Simulation summary

Formula, Symmetry, Method, Remark, Heat of formation [eV/atom]
ordered Ca4NPTe0.5Se0.5, "Amm2, no. 38", HSE06, -, -1.33
Rb2CdF2Cl2, "I4/mmm, no. 139", vdW-DF3-opt2, -, -2.27
Au2Cu3In, "P-6m2, no. 187", r²SCAN+SOC, doubtful: it includes the strain energy of another functional's geometry, 0.12
ScPdCu3Ni, "R3m, no. 160", HSE06, -, -0.37